Simulation summary

* SrCaHf2O6 [P4/mmm], at 3 GPa: DFT-PBE relative change in volume ΔV/V0 -1.731 %
* hexagonal RuMo [P-6m2, No. 187], at 7.5 GPa: DFT-r2SCAN relative change in volume ΔV/V0 -2.396 %
* hexagonal MgB2, at 9 GPa: DFT-PBE relative change in volume ΔV/V0 -5.444 %
* hexagonal Ni2Co2SiGe [P-6m2, No. 187], at 6 GPa: DFT-PBE relative change in volume ΔV/V0 -2.779 %
* Sr6CN2Te [P4/mmm], at 4 GPa: DFT-PBEsol relative change in volume ΔV/V0 -6.935 %
* hexagonal Li2AsCl [P-6m2, No. 187], at 2 GPa: DFT-PBEsol relative change in volume ΔV/V0 -5.736 %
* LiScF4 [R-3m], at 6 GPa: DFT-PBE relative change in volume ΔV/V0 -7.884 %
* InScN2 [P3m1], at 3 GPa: DFT-PBEsol relative change in volume ΔV/V0 -2.122 %
* tetragonal MoW3O12 [P4/mmm, No. 123], at 9 GPa: DFT (LDA) relative change in volume ΔV/V0 -3.249 %
* hexagonal Y2O3 [P-3m1, No. 164], at 5 GPa: DFT-PBE relative change in volume ΔV/V0 -3.387 %
* tetragonal AlMnLa2O6 [P4/mmm, No. 123], at 5 GPa: DFT-PBEsol relative change in volume ΔV/V0 -2.329 %
* tetragonal PbTlClI2 [P4/mmm, No. 123], at 4.5 GPa: DFT-PBEsol relative change in volume ΔV/V0 -14.07 %